According to r²SCAN-D4/SMD//B3LYP-D4, the oxidation of the Si–Ge bond in the SiGe cluster model SiH2F-GeH3 by HO2⁻ in water (3 further explicit waters, etchant at 1 mol/L, multistep oxidation) (remark: this method missed its lab check; ωB97M-V's barriers for Ge and SiGe are far above those from measured etch rates) has a ΔG‡(25 °C, largest rise from reactants or any earlier minimum) of 15.4 kJ/mol and a log₁₀(k_TST/s⁻¹) per bond (25 °C, [etchant] = 1 M) of 10.1.